DFT results

| Compound | Case | Functional | Remark | Energy change per molecule on reaction of the gas with the uncoated surface (negative if energy is released) [eV] |
|---|---|---|---|---|
| bare rutile SnO2(110) | ordered monolayer of the phosphonic acid C6H2F5O3P (R-PO(OH)2 → RPO3H* + H*, R = pentafluorophenyl, H* on a surface anion), 3.11 molecules per nm², 2 per cell | BEEF-vdW on rev-vdW-DF2 geometries | not checked against measurements; sensitive to the slab's thickness; protons moved, so the layer isn't quite the equation's product | -2.98 |